Compound; Space group; Case; Functional; Remark; Maximum atomic displacement in the host lattice [angstrom]
Bi3Ga3Sc10; P-62m, No. 189; neutral O_i, supercell of 32 atoms; r²SCAN; -; 0.184
AlIr2Ta2Sb; Fdd2, No. 43; neutral Sb_i, supercell of 24 atoms; r²SCAN; -; 2.433
Cr5NaSe8; C2/m, No. 12; neutral Se_i, supercell of 28 atoms; r²SCAN; doubtful: the cells may differ in a second way, such as a distortion that only some of them made, so their differences needn't come from the stated change; 1.079
Cd2Zn5S7; R3m; neutral H interstitial, 42-atom cell; r²SCAN; -; 0.512
Zn4HgSe2Te3; Cm, No. 8; neutral H_i, supercell of 30 atoms; r²SCAN; -; 0.267
Zr3RhGa5; P31m; neutral Rh interstitial, 27-atom cell; r²SCAN; doubtful: the result may have an error that comes from the set-up or the analysis; 2.158
beta-RbCO2; -; neutral Vac_C, supercell of 32 atoms; HSE06; -; 1.201
TiBaF5; C2/c, No. 15; neutral Vac_F (site 2 of 3), supercell of 42 atoms; r²SCAN; -; 2.417
Ge7SiC4; P3m1, No. 156; neutral Vac_Ge (site 2 of 7), supercell of 36 atoms; r²SCAN; -; 0.466
Ba2Sr3Ca4; C2/m; neutral Ba interstitial, 36-atom cell; r²SCAN; -; 3.714
Y2La9Ca; P4/mmm, No. 123; neutral Ca_i, supercell of 24 atoms; r²SCAN; -; 3.033
Sn3CuAg11Sb; Pmm2, No. 25; neutral Ag_i, supercell of 32 atoms; r²SCAN; -; 2.495
CdK2AsH; P21/m, No. 11; neutral Cd_i, supercell of 30 atoms; HSE06; -; 2.124
Ga2In2PSb3; R-3m, No. 166; neutral In_i, supercell of 32 atoms; r²SCAN; -; 3.375
Ge3SiC; C2/m; neutral Ge vacancy (next to 1 C), 30-atom cell; r²SCAN; -; 0.474
Al3Ga4N3P4; Cm, No. 8; neutral Vac_Al (next to 1 N), supercell of 42 atoms; r²SCAN; -; 0.358